Calculations on an O vacancy with 2 N in place of 2 O beside it near the interface of orthorhombic Hf0.5Zr0.5O2(100) on amorphous SiO2 (within orthorhombic-phase Hf0.5Zr0.5O2 at a distance of 0.7 Å from interface 1) with HISS (remark: one site in one model; a metastable level in HSE06; includes a wider rearrangement of the stack; the same calculation in HSE06 missed its lab check) yield a transition level above valence band of orthorhombic Hf0.5Zr0.5O2 (+1/0) of 3.01 eV.